Calculated properties

zircon (ZrSiO4), -4.5% axial strain along [110] at fixed cross-section | r²SCAN | computed band gap: 5.47 eV; vs experiment: unstrained ZrSiO4 (body-centred tetragonal, I41/amd): band gap 6.5 eV (approximate)